Calculated properties

Task: estimate the r²SCAN+rVV10 result for the etch step *Al + *OH + HI(g) → *Al-I + H2O(g) (HI turning OH into H2O) on hydroxylated α-Al2O3(0001), with 5.1 terminal OH and 5.1 bridging OH per nm² (1.37 nm² cell).
Answer: slab HOMO energy vs. vacuum before the reaction step -7.48 eV, vacuum-referenced lowest unoccupied eigenvalue of the slab prior to the step -1.77 eV, highest occupied eigenvalue of the reacted slab, referenced to the vacuum level, with no gas-phase products present -6.97 eV and lowest unoccupied energy level of the slab relative to vacuum after the reaction step and removal of any gaseous product -1.96 eV

Q: What does r²SCAN ΔSCF give for a zirconium-for-lanthanum substitution adjacent to a nitrogen-for-oxygen substitution in hexagonal lanthanum sesquioxide (charge -2, on the O site with 6 La at 2.73 Å, atom: O with 3 La at 2.40 to 2.56 Å and 1 Zr at 2.41 Å, 2.4 Å from the defect) (remark: such values missed their lab check)?
A: The oxygen 1s core-electron binding energy minus its value at the same site in the defect-free lattice is -0.47 eV, the O 1s BE shift referenced to the mean over O sites in the pristine host is -0.34 eV, the initial-state component of the oxygen 1s XPS chemical shift, referenced to the same crystallographic site in the defect-free host is -0.27 eV and the final-state term of the O 1s CLS (referenced to the equivalent site in the defect-free bulk) is -0.20 eV.

Task: estimate the ωB97M-V/SMD//B3LYP-D4 result for the Ge-H cleavage reaction between F⁻(aq) and the Ge(GeH₃)(SiH₃)₂-H cluster model of SiGe (3 further explicit waters, etchant at 1 mol/L, direct path with no adduct) (remark: this method missed its lab check).
Answer: electronic energy of the reactant complex relative to the isolated reactants -24.4 kJ/mol, electronic energy of the transition state relative to the separated reactants (Ge-F forms, Ge-H breaks and H transfer) 126.9 kJ/mol and E_elec(PC) rel. to isolated reactants 15.0 kJ/mol

Task: estimate the HSE06 (relaxed in HSE06) result for interstitial hydrogen in amorphous indium germanium oxide (In:Ge = 5:1) (17 sampled sites that can trap electrons, Fermi level at the conduction band minimum) (remark: a learned potential made the glass; not checked against measurements).
Answer: percentage of sites favoring the +1 charge state energetically 100 %